## V3Fe2 in P4/mmm, (110) surface, 8.1 Å film
r²SCAN results
remark: doubtful
density of states within about 0.2 eV of the Fermi energy: 0.833 states/eV per atom
spin polarization ratio near the Fermi energy: -1.14 %
largest on-site spin moment: 1.955 μ_B

## LaY<sub>2</sub>Ni<sub>4</sub>Zn<sub>2</sub>(010) surface in C2/m, monoclinic, 6.2 Å thick layer
HSE results
calculated bandgap: 0.00 eV

## Pb<sub>4</sub>CdS<sub>5</sub>(001) surface in Immm, orthorhombic, 10.3 Å thick layer
LDA results
work function φ: 4.44 eV

## B2 PdMg
AM05 results
calculated bandgap: 0.00 eV

## rock-salt neptunium monoarsenide
optPBE-vdW results
calculated bandgap: 0.00 eV

## Sr2LaCu9 in C2/m, Li substituting for Cu (site 3 of 3), 1 in 27
GGA-PBEsol results
ΔE<sub>sub</sub>: 0.20 eV

## CuAl<sub>5</sub> in P-3m1, trigonal
r²SCAN results
a-axis length: 2.809 Å
lattice parameter c: 13.22 Å

## Ba5Ag3 in Fmmm, neutral Ba interstitial, 32-atom cell, Ba-rich
GGA-PBEsol results
formation energy: 1.39 eV

## RhSn<sub>2</sub> in I4/mcm, tetragonal, Ag<sub>Rh</sub>, 1/8 substitution
r²SCAN+SOC results
density of states within about 0.4 eV of the Fermi energy: 0.365 states/eV per atom

## NiAl<sub>2</sub>(100) surface in Immm, orthorhombic, 7.8 Å thick layer
TM results
calculated bandgap: 0.00 eV

## Zr<sub>3</sub>In<sub>2</sub>Al(110) surface in P4/mmm, tetragonal, 6.5 Å thick layer
LDA results
work function φ: 4.01 eV

## MnCoO<sub>4</sub> in C2/m, monoclinic
rVV10 results
remark: doubtful
magnetic moment: 0.33 μB per atom